First-principles data

GGA-PBEsol gives an iron atom occupying a nickel lattice site (Fe_Ni) (9-fold site) in Mg3TiNi4 in No. 123 (1/16 substitution) (remark: doubtful) a substitution energy of 0.3 eV.